DFT results

Crystal; Symmetry; System; Functional; Remark; Result
CuSbS; Pmn2_1, orthorhombic; -; AM05; -; calculated band gap 0.00 eV
Sn2TiSe4S2; C2/m; -; HSE06+D3(BJ); -; calculated smallest direct gap 0.901 eV
MoPdGa; P-6m2; -; r2SCAN; -; phonon-limited resistivity at 300 K 54.0 μΩ cm
CsBeP; P4/nmm; -; SCAN+rVV10; -; formation energy -0.46 eV per atom
OsPdAs; F-43m, cubic; -; PET-OMat-S (machine-learned potential); without LO-TO splitting; highest zone-center phonon 237 cm⁻¹
Ca2BiNbO6; R-3, rhombohedral; -; LDA; -; hole mass (harmonic mean over directions) 0.496 m_e
SnVS3Se; P3m1; on the lattice of SnTaS3Se; PBEsol+DMFT; -; calculated band gap 0.00 eV
Sr2ScO3Cl; P4/nmm, tetragonal; +3% axial strain in the [110] direction; SevenNet-l3i5+D3(BJ) (machine-learned potential); -; volume 17.0 Å³ per atom
Cu2InGaSe4; I-4, tetragonal; -; PBEsol; -; volume 22.8 Å³ per atom
Ba2SrAg; P4/mmm, tetragonal; -; PET-MAD-S 1.6 (machine-learned potential); -; formation energy -0.12 eV per atom
Ge5SiN8; R-3m, rhombohedral; -; r2SCAN; -; volume 9.6 Å³ per atom
MgHgZn2Te4; P3m1, trigonal; (0001)-plane biaxial strain: -3%, cell clamped out of plane; HSE06; -; "calculated smallest direct gap 1.413 eV; energy relative to the unstrained cell 18.65 meV/atom; mean in-plane stress, positive in tension -3.338 GPa"
ScYN2; P4/nmm, tetragonal; -; r2SCAN; -; volume 13.2 Å³ per atom
AlBAsSb; R3m, rhombohedral; -; r2SCAN; -; volume 21.3 Å³ per atom
Sr6Sb2AsBr3; C2/m, monoclinic; -; r2SCAN+D3(BJ); -; "mean electronic relative permittivity 5.390; long-wavelength refractive index (mean over directions) 2.321"
ZrAgAu; I4mm, tetragonal; constrained to the TiAgAu lattice; HSE06; -; lowest optical phonon at the zone centre (negative if imaginary) 141.9 cm⁻¹